First-principles data

Within PET-OMAD-S (machine-learned potential), AuInSb₂ (Cmmm, No. 65) is found to have a ΔH_f of -0.06 eV/atom. AgPd₂As (Fm-3m, No. 225) (on the lattice of Pd2AgSb) was studied in PBEsol+DMFT, where its max. long-lived d moment (PM state) equals 0.013 Bohr magnetons, its largest unscreened (instantaneous) d-shell local moment equals 0.702 Bohr magnetons and its effective mass enhancement equals 1.035. Mg₅OSe₄ (I-4m2, No. 119) was studied in HSE06, where its calculated lowest direct bandgap equals 3.631 eV. Within LDA, In2Al2N3As (Pm) is found to have a mean density of states in a window of roughly ±0.4 eV centred on E_F of 0.117 states/eV per atom. Sn₃GaCo₄ (Pmmm, No. 47) was studied in PBEsol, where its compression modulus equals 149 GPa. Ga₂Ni₂RuCuTa₂ (C222, No. 21) was studied in SG4, where its mean density of states in a window of roughly ±0.2 eV centred on E_F equals 0.504 states/eV per atom. Within HSE06, InCu (P6₃/mmc, No. 194) (+3% uniaxial strain along [1-100], other dimensions held) is found to have a lowest ω_opt(Γ) (< 0 if imaginary) of 89.58 cm⁻¹. Within PBEsol, AgPtSr₆ (Amm2, No. 38) is found to have a mean density of states in a window of roughly ±0.2 eV centred on E_F of 0.817 states/eV per atom, a VRH shear modulus G of 10.25 GPa, a Hill-averaged Young's modulus of 26.20 GPa, a Poisson's ratio (Voigt–Reuss–Hill average) of 0.278, an aggregate compressional wave velocity V_P of 2.721 km s⁻¹ and a speed of sound (shear waves, polycrystal) of 1.509 km s⁻¹.